First-principles data

RPBE//r2SCAN+rVV10 run on β-Ga₂O₃ (010), clean surface, reaction Ga* + CH3COOH(g) → Ga(CH3COO)* + H* (on O) at a top Ga atom (originally bonded to 3 O), A = 1.37 nm² per surface cell (remark: not checked against measurements; the surface is metastable, as it has a lower form) finished: reaction energy of the ligand's uptake = -2.29 eV
rev-vdW-DF2//r2SCAN+rVV10 run on HfO₂(-111) (monoclinic, fluorinated surface, 18.3 F/nm²), reaction HfCl* + F* + SiCl4(g) → HfCl2* + SiFCl3(g) at a top Hf atom (originally bonded to already come out onto the surface, 6.3 Å from its site, and has 6 F), surface: rebuilt, cell area: 1.31 nm² (remark: not checked against measurements; the surface has many rebuilt forms, and lower ones may exist; the surface is metastable, as it has a lower form) finished: reaction energy of the ligand's uptake = -0.22 eV
rev-vdW-DF2//r2SCAN+rVV10 run on 5-coordinated surface site of ScF₃ (100), reaction Sc(HCOO)2* + F* + HCOOH(g) → Sc(HCOO)3* + HF(g) at a top Sc atom (originally bonded to 5 F), A = 1.62 nm² per surface cell (remark: not checked against measurements; a state may be metastable) finished: reaction energy of the ligand's uptake = 0.27 eV
ωB97M-V//r2SCAN+rVV10 run on amorphous-state AlF₃, reaction Al(PMe3)* + PMe3(g) → Al(PMe3)2* at a top Al atom (originally bonded to 5 F), A = 1.39 nm² per surface cell (remark: not checked against measurements; a state may be metastable; one site of one small amorphous model) finished: reaction energy of the ligand's uptake = -1.09 eV
rev-vdW-DF2//r2SCAN+rVV10 run on amorphous Al2O3 with 7.2 F per nm², reaction Al* + F* + HCl(g) → AlCl* + HF(g) at a top Al atom (originally bonded to 2 O and 2 F), 1.11 nm² cell (remark: not checked against measurements; one patch of a glass that a learned potential made; the surface is metastable, as it has a lower form) finished: reaction energy of the ligand's uptake = 0.24 eV
rev-vdW-DF2//r2SCAN+rVV10 run on HfO₂(-111) (monoclinic, fluorinated surface, 18.3 F/nm²), reaction Hf* + CH3CN(g) → Hf(CH3CN)* at a top Hf atom (originally bonded to already come out onto the surface, 6.3 Å from its site, and has 6 F), surface: rebuilt, cell area: 1.31 nm² (remark: not checked against measurements; the surface has many rebuilt forms, and lower ones may exist; the surface is metastable, as it has a lower form) finished: reaction energy of the ligand's uptake = -0.96 eV
r2SCAN+rVV10 run on clean NiO(100) surface, reaction Ni(CH3COO)* + CH3COOH(g) → Ni(CH3COO)2* + H* (on O) at a top Ni atom (originally bonded to 5 O), A = 1.38 nm² per surface cell (remark: not checked against measurements) finished: reaction energy of the ligand's uptake = -0.97 eV
rev-vdW-DF2//r2SCAN+rVV10 run on LiF surface with (100) orientation, reaction Li* + F* + Al(CH3)3(g) → Li(CH3)* + AlF(CH3)2(g) at a top Li atom (originally bonded to 5 F), A = 1.18 nm² per surface cell (remark: not checked against measurements) finished: reaction energy of the ligand's uptake = 1.48 eV
HSE06-D3(BJ)//r2SCAN+rVV10 run on amorphous HfF4, reaction HfCl* + F* + HCl(g) → HfCl2* + HF(g) at a top Hf atom (originally bonded to 6 F), 1.39 nm² cell (remark: not checked against measurements; one site of one small amorphous model) finished: reaction energy of the ligand's uptake = 0.15 eV
r2SCAN+rVV10 run on 5-coordinated surface site of GaF₃ (01-12), reaction Ga(CH3)2* + F* + CH4(g) → Ga(CH3)3* + HF(g) at a top Ga atom (originally bonded to 5 F), A = 2.01 nm² per surface cell (remark: not checked against measurements; a state may be metastable) finished: reaction energy of the ligand's uptake = 2.20 eV
rev-vdW-DF2//r2SCAN+rVV10 run on F-terminated wurtzite ZnO(10-10) with 11.9 F/nm², reaction Zn* + F* + H2O(g) → Zn(OH)* + HF(g) at a top Zn atom (originally bonded to 4 F and 1 O), A = 1.34 nm² per surface cell (remark: not checked against measurements; the surface is metastable, as it has a lower form) finished: reaction energy of the ligand's uptake = -0.03 eV
HSE06-D3(BJ)//r2SCAN+rVV10 run on β-phase ZrF₄(100), reaction Zr* + PMe3(g) → Zr(PMe3)* at a top Zr atom (originally bonded to 6 F), A = 1.54 nm² per surface cell (remark: not checked against measurements) finished: reaction energy of the ligand's uptake = -1.72 eV
HSE06-D3(BJ)//r2SCAN+rVV10 run on fluorinated (111) surface of cubic bixbyite In₂O₃, 3.4 F atoms/nm², reaction In* + F* + HNMe2(g) → In(NMe2)* + HF(g) at a top In atom (originally bonded to 3 O and 3 F), A = 1.78 nm² per surface cell (remark: not checked against measurements) finished: reaction energy of the ligand's uptake = 0.65 eV
RPBE//r2SCAN+rVV10 run on CdF₂ surface with (111) orientation, reaction Cd(CH3)* + F* + Al(CH3)3(g) → Cd(CH3)2* + AlF(CH3)2(g) at a top Cd atom (originally bonded to 7 F), A = 1.50 nm² per surface cell (remark: not checked against measurements; a state may be metastable) finished: reaction energy of the ligand's uptake = 0.66 eV
ωB97M-V//r2SCAN+rVV10 run on ZnF₂ surface with (110) orientation, reaction ZnI* + F* + HI(g) → ZnI2* + HF(g) at a top Zn atom (originally bonded to 5 F), A = 1.65 nm² per surface cell (remark: not checked against measurements; a state may be metastable) finished: reaction energy of the ligand's uptake = -0.20 eV
rev-vdW-DF2//r2SCAN+rVV10 run on HfF4(100), reaction HfH* + F* + SiH4(g) → HfH2* + SiH3F(g) at a top Hf atom (originally bonded to 6 F), 1.52 nm² cell (remark: not checked against measurements) finished: reaction energy of the ligand's uptake = 0.97 eV